DFT results

Q: What does r2SCAN+rVV10 give for a CuGaSe₂(110)/BeTe(110) junction?
A: The W_sep is 1.16 J m-2, the shortest film–substrate distance is 2.21 angstrom and the dipole potential step across the interface is 0.0608 eV.